Compound & Case & Theory & Remark & Result \\
\hline
hydrogenated amorphous silicon, with 10% H (modelled as H12Si108) & one CH4 molecule, at one cell's bottleneck, in a ring of 16 Si atoms, centred 1.46 Å from the nearest atom of the undisturbed glass, closest contact H to H 1.82 Å & PBE0-D3(BJ) on r²SCAN+rVV10 geometries & not checked against measurements; a learned potential made the glass & barrier to permeation (highest point of the easiest path through the glass, relative to the free gas) 1.88 eV; barrier to diffusion (highest point of the easiest path through the glass, relative to the lowest site) 1.80 eV \\
N on O's site in amorphous In-Ga-Zn oxide (In:Ga:Zn = 2:1:2) & at an O site originally bonded to Ga at 1.78 Å, Ga at 1.91 Å, In at 2.15 Å & r2SCAN & a learned potential made the glass; not checked against measurements, and a related check on crystals missed; the RPA puts such levels lower in energy; one site in one model & transition level below conduction band (+1/-1) 0.26 eV \\